[r2SCAN+rVV10] α-cristobalite SiO2(101) with 4.9 Q3 silanols (single Si-OH) per nm², reaction O-Mn(C5H5)* + HCOOH → O-Mn(O2CH)* + CpH (co-reactant's ligand exchange; following O-H* + MnCp2 → O-Mn(C5H5)* + CpH; the grafted Mn is bonded to one O and one OH of the surface), slab model with a 1.63 nm² lateral cell (remark: the reference surface isn't in its lowest form; the reference surface relaxed to a lower form; the surface rearranged as it relaxed): length of the newly formed Mn-O bond in the product = 2.17 Å